| Compound | Symmetry | System | Functional | Result |
|---|---|---|---|---|
| BaGaAl | P-6m2 | (11-20) surface, 17.7 Å film | HSE06 | DOS near EF (about ±0.2 eV) 0.504 states/eV per atom |
| Cd4 Pb1 Te5 | Imm2 | - | HSE12 | computed energy gap 2.02 eV |
| Al1 Na1 Si1 | P4/nmm | (100)-oriented surface, thickness t = 10.3 Å | LDA | DOS near EF (about ±0.2 eV) 0.179 states/eV per atom |
| Y4ZnSe3 | I4/mmm | - | GAM | DOS near EF (about ±0.4 eV) 0.528 states/eV per atom |
| V2W6Sn | Immm | - | r2SCAN | average nearest-neighbor distance around W (CN = 2) 2.631 angstrom |
| Ni7In3 | C2/m | (100) surface, 13.0 Å film | r²SCAN+rVV10 | γ_surf 1.77 J m⁻² |
| Al2 In1 Ti3 | P4/mmm | Nb substitutional on Ti (next to 8 Al and 4 Ti), sublattice concentration 1/12 | r²SCAN+SOC | DOS near EF (about ±0.4 eV) 0.742 states/eV per atom |
| In1 Mg1 Pt1 | I4mm | (100)-oriented surface, thickness t = 5.2 Å | BEEF-vdW | DOS near EF (about ±0.2 eV) 0.406 states/eV per atom |
| Ga3Al2As5 | I-4m2 | (100) surface, 8.0 Å film | SevenNet-l3i5 (machine-learned potential) | γ_surf 0.59 J m⁻² |
| ordered Rb0.5Li0.5Cl | Cmcm | (100)-oriented surface, thickness t = 10.2 Å | HSEsol | IP 7.20 eV |
| Mo1 Nb5 Ti2 | I4/mmm | (100)-oriented surface, thickness t = 4.6 Å | PBEsol | DOS near EF (about ±0.2 eV) 1.365 states/eV per atom |
| Ag1 La2 P4 Pd3 | P-4m2 | As substitutional on P (site 3 of 3), 25% As-doped | vdW-DF-cx | DOS near EF (about ±0.4 eV) 0.351 states/eV per atom |
| Be1 P2 Si1 | Pmn2_1 | - | PBEsol | E_f -0.31 eV/atom |
| L12 FePd3 | Pm-3m | Be substituting for Pd, 1 in 24 | r2SCAN | average distance from the dopant site to its 12 nearest neighbors 2.664 angstrom; relative change in volume per atom -1.101 % |
| Ni2 Si2 Ti1 | P4/nmm | - | MACE-MPA-0 (machine-learned potential) | E_f -0.62 eV/atom |
| Ge3 Se5 Sn3 Te1 | P3m1 | Bi substitutional on Sn (site 2 of 3), sublattice concentration 1/9 | PBEsol | ΔE_sub 0.64 eV |